the gas-phase dissociative ionization e⁻ + BMe2(NHtBu) → BMe2 + NHtBu⁺ (rearranged) + 2 e⁻ | B2GP-PLYP-D3(BJ)//ωB97X-D3(BJ) (remark: not checked against measurements) | thermochemical threshold energy at 0 K 10.38 eV
*SiHCl₂ → *SiHCl + *Cl over W(110) | r2SCAN+rVV10//rev-vdW-DF2 (remark: the same calculation in rev-vdW-DF2 missed its lab check; the saddle is mainly another motion than the bond's breaking) | activation barrier from the adsorbed reactant 0.00 eV
ZnEt2 adsorbed on hydroxylated wurtzite ZnO(0001), with 5.6 bridging OH per nm², coverage 0.92 per nm², reacted: split into ZnC2H5 (on O) and C2H5 (on Zn), 1 Zn-C bond opened | RPBE-D3//r2SCAN+rVV10 (remark: not checked against measurements; the slab has an unscreened polarization field; other products may be lower) | reactive adsorption energy from the gas (negative if exothermic) -1.95 eV
elementary step SiClN(CH₃)₂* → N(CH₃)₂* + SiCl* on Si-terminated IrSi(011) (b < a < c setting) | harmonic transition-state theory on r2SCAN+rVV10//rev-vdW-DF2 (remark: the same calculation in rev-vdW-DF2 missed its lab check on barriers) | log10 of the forward rate constant in s⁻¹ (200 °C) 5.3 | log10 of the forward rate constant in s⁻¹ (300 °C) 6.8 | log10 of the forward rate constant in s⁻¹ (400 °C) 7.8 | log10 of the backward rate constant in s⁻¹ (300 °C, per site at unit coverages) 11.3